Computed values

With TM, we obtain for MnNb$_2$Zr (Immm) a near-Fermi-level density of states (DOS, window half-width ≈ 0.2 eV) of 0.787 states/eV per atom and a ⟨v$_F$⟩ of 4.038 10⁵ m/s.
Calculations on Fe$_3$Mn (P6$_3$/mmc) with DFT (LDA) yield a near-Fermi-level density of states (DOS, window half-width ≈ 0.2 eV) of 1.638 states/eV per atom, a spin polarisation near the Fermi level of -34.13 % and a maximum site-projected spin moment of 3.253 μB.
Calculations on Zr2TiNbN4 (I4/mmm) with mBEEF yield a near-Fermi-level density of states (DOS, window half-width ≈ 0.2 eV) of 0.428 states/eV per atom.
Calculations on Ga$_3$ScSe$_2$Te$_4$ (R3m) (in the ScSb$_3$Se$_2$Te$_4$ lattice) with DFT (LDA) yield a near-Fermi-level density of states (DOS, window half-width ≈ 0.2 eV) of 0.480 states/eV per atom.
With DFT (LDA), we obtain for Al$_3$Rh$_2$Ta (P4/mmm) a near-Fermi-level density of states (DOS, window half-width ≈ 0.2 eV) of 0.360 states/eV per atom.
With DFT-PBEsol, we obtain for Ta3W2 (I4/mmm) a near-Fermi-level density of states (DOS, window half-width ≈ 0.2 eV) of 0.853 states/eV per atom, a direction-averaged Drude plasma frequency of 7.357 eV, a bare in-plane plasma frequency ω$_p$,ab of 7.779 eV, a c-axis unscreened plasma energy of 6.431 eV, an orientationally averaged ρλ figure of merit of 6.225 10⁻¹⁶ Ω m² and an ab-plane ρ × λ of 5.497 10⁻¹⁶ Ω m².
Calculations on Au$_3$Ni$_2$Ti$_3$ (P$\bar{6}$2m) with DFT-r2SCAN yield a near-Fermi-level density of states (DOS, window half-width ≈ 0.2 eV) of 0.659 states/eV per atom.
Calculations on AuMg$_2$Zn$_3$ (R$\bar{3}$m) with DFT-HSE06 yield a near-Fermi-level density of states (DOS, window half-width ≈ 0.2 eV) of 0.200 states/eV per atom.
With r2SCAN+SOC, we obtain for Al$_3$GaNb$_2$ (R$\bar{3}$m) (pressurized to 6 GPa) a near-Fermi-level density of states (DOS, window half-width ≈ 0.2 eV) of 0.520 states/eV per atom.
With DFT-r2SCAN, we obtain for NiAgAl2 (R3m) a near-Fermi-level density of states (DOS, window half-width ≈ 0.2 eV) of 0.412 states/eV per atom and a ⟨v$_F$⟩ of 5.593 10⁵ m/s.
Calculations on Al$_5$CoY (P4/mmm) (+1% uniaxial strain parallel to [100]) with DFT-HSE06 yield a near-Fermi-level density of states (DOS, window half-width ≈ 0.2 eV) of 0.223 states/eV per atom, an E$_{strained}$ − E$_{unstrained}$ of 1.077 meV per atom and a σ (uniaxial, tension positive) of 2.042 GPa.
Calculations on C$_2$Zr (P6/mmm) with DFT (LDA) yield a near-Fermi-level density of states (DOS, window half-width ≈ 0.2 eV) of 0.277 states/eV per atom and a ⟨v$_F$⟩ of 9.015 10⁵ m/s.
With DFT-PBEsol, we obtain for Mo$_2$Ti (Cmcm) a near-Fermi-level density of states (DOS, window half-width ≈ 0.2 eV) of 0.865 states/eV per atom, a shear modulus (VRH average) of 76.83 GPa, a Young's modulus E in the Hill approximation of 206.1 GPa, a direction-averaged Drude plasma frequency of 6.009 eV, an orientationally averaged ρλ figure of merit of 7.336 10⁻¹⁶ Ω m² and a Hill-averaged Poisson ratio of 0.342.
Calculations on Pt$_3$S$_5$Te (Cm) (+3% uniaxial strain parallel to [010]) with r2SCAN+D3(BJ) yield a near-Fermi-level density of states (DOS, window half-width ≈ 0.2 eV) of 0.117 states/eV per atom, an E$_{strained}$ − E$_{unstrained}$ of 8.065 meV per atom and a σ (uniaxial, tension positive) of 4.434 GPa.
With rev-vdW-DF2, we obtain for Al$_5$Ta$_3$ (Pmmm) a near-Fermi-level density of states (DOS, window half-width ≈ 0.2 eV) of 0.486 states/eV per atom.
With DFT-PBEsol, we obtain for HfPd$_6$Zn (P4/mmm) a near-Fermi-level density of states (DOS, window half-width ≈ 0.2 eV) of 0.804 states/eV per atom, a shear modulus (VRH average) of 66.83 GPa, a Young's modulus E in the Hill approximation of 179.4 GPa, an elastic stiffness constant C$_{11}$ of 244.1 GPa, an elastic stiffness constant C$_{12}$ of 159.2 GPa and an elastic stiffness constant C$_{13}$ of 166.8 GPa.